{"formula": "NaLiBa2B12Se2", "sg": "C2/m", "xc": "r2SCAN", "density [g/cm³]": 3.96, "energy above competing phases [meV/atom]": 34, "cohesive energy [eV/atom]": 5.44}
{"formula": "SnOF2", "sg": "Cmcm", "experiment": "SnOF2 (cubic): density = 4.77 g/cm³", "xc": "r2SCAN+rVV10", "density [g/cm³]": 5.71, "cohesive energy [eV/atom]": 4.41}
{"formula": "Ga5O6N", "sg": "C2/m, no. 12", "xc": "r2SCAN+rVV10", "density [g/cm³]": 5.91, "cohesive energy [eV/atom]": 4.96}
{"formula": "Ti2O3 (titanium sesquioxide)", "sg": "Immm, no. 71", "experiment": "Ti2O3 (corundum, R-3c): density = 4.486 g/cm³ (calculated density)", "xc": "HSE06", "density [g/cm³]": 4.30}
{"formula": "Zr6TaAlC8", "sg": "Fm-3m", "xc": "r2SCAN", "density [g/cm³]": 7.07, "energy above competing phases [meV/atom]": 152, "cohesive energy [eV/atom]": 7.40, "states at Fermi level [per eV per atom]": 0.10}
{"formula": "PbCu2O2", "sg": "C2/c, no. 15", "xc": "r2SCAN", "density [g/cm³]": 8.09, "energy above competing phases [meV/atom]": 13, "cohesive energy [eV/atom]": 4.03}
{"formula": "PrCoO3", "sg": "R-3c", "experiment": "PrCoO3 (perovskite, Pnma): density = 7.575 g/cm³ (from unit-cell volume)", "xc": "r2SCAN", "density [g/cm³]": 7.59}
{"formula": "Ce7BiO16", "sg": "Fm-3m", "xc": "r2SCAN", "density [g/cm³]": 7.45, "energy above competing phases [meV/atom]": 41, "cohesive energy [eV/atom]": 6.50, "states at Fermi level [per eV per atom]": 0.32}